Compound, Space group, Method, Bulk modulus B0 [GPa], experiment
tetragonal SnHfSc, P4/nmm, DFT (r2SCAN), 88, -
příbramite (CuSbSe2), -, r2SCAN+rVV10, 49, -
monoclinic ScEr3S6, P21/m, r2SCAN+rVV10, 87, -
tetragonal Pt3GdSi, P4mm, r2SCAN+rVV10, 179, -
monoclinic ZrNa2S3, C2/m, r2SCAN+rVV10, 50, -
trigonal HgY2O4, P-3m1, DFT (r2SCAN), 121, -
Ti3Mn, Fm-3m, DFT (r2SCAN), 90, -
rhombohedral InAs2Te4, R-3m, r2SCAN+rVV10, 38, -
orthorhombic Co5Y2B4, Fmmm, DFT (r2SCAN), 192, -
tetragonal Co2HfPa, I4/mmm, DFT (r2SCAN), 127, -
LaHf2Ir2, I4/mmm, DFT (r2SCAN), 138, -
MgCdSn2P4, I-4, DFT (r2SCAN), 64, -
tetragonal WCu2Te4, I-42m, r2SCAN+rVV10, 26, -
BaSrZr2O6, Cmmm, DFT (r2SCAN), 157, -
hexagonal In8Co, P-62m, DFT (r2SCAN), 48, -
rhombohedral MgTiVP3O12, R3c, r2SCAN+U, 138, -
orthorhombic NiMg2Sc, Cmcm, DFT (r2SCAN), 60, -
cubic MoW, Fd-3m, DFT (r2SCAN), 298, -
orthorhombic Ga3PSe3, Pmn21, DFT (r2SCAN), 45, -
monoclinic Cr2NiS4, C2/m, DFT (r2SCAN), 81, -
orthorhombic AlFe2Sc6, Immm, DFT (r2SCAN), 70, -
monoclinic Cs2AsTe3, P21/c, r2SCAN+rVV10, 15, -
hexagonal BiPd, P63/mmc, DFT (r2SCAN), 100, -
orthorhombic CrVO4, Cmcm, DFT (r2SCAN), 109, bulk modulus = 63 GPa (CrVO4-type)
monoclinic In5Li2, C2/m, DFT (r2SCAN), 40, -
orthorhombic C4H7AsO2S2, Fdd2, r2SCAN+rVV10, 16, -
cubic In7Pt3, Im-3m, DFT (PBEsol), 105, -
spinel MnFe2O4, Fd-3m, DFT (r2SCAN), 171, bulk modulus = 185 GPa (spinel)
orthorhombic CdAg2SiS4, Pna21, DFT (r2SCAN), 60, -
monoclinic PtCo5, C2/m, DFT (r2SCAN), 204, -
cubic Zn7Co16Zr6, Fm-3m, DFT (r2SCAN), 127, -
monoclinic Ge3AsP2, C2/m, r2SCAN+D4, 32, -